wurtzite indium nitride, B_N by DD-RSH-CAM => minimum B–N interatomic distance in charge state +2 1.29 angstrom, displacement of B from the lattice site in charge state +2 2.98 angstrom
YAl3N4 (Cm), B on N's site, an ordered alloy, on the 2a site with 2 Al + 2 Y neighbours at a mean 1.99 Å by r²SCAN => minimum B–N interatomic distance in charge state +1 1.37 angstrom, displacement of B from the lattice site in charge state +1 2.33 angstrom, minimum B–N interatomic distance in charge state 0 1.41 angstrom, displacement of B from the lattice site in charge state 0 2.83 angstrom, minimum B–N interatomic distance in charge state -1 1.49 angstrom, displacement of B from the lattice site in charge state -1 2.89 angstrom